DFT results

Compound, Symmetry, System, Theory, Remark, Substitution energy [eV]
Mn4 Si1 V3, R-3m, "Nb dopant on a vanadium site (Nb(V)) (8-fold site), 1 in 12", SOGGA, doubtful: it includes the strain energy of another functional's geometry, 0.9
As2 Rh1 Si3, P1, "Pd dopant on a Rh site (PdRh) (site 2 of 2), 1 in 6", PET-OMat-S (machine-learned potential), -, 0.7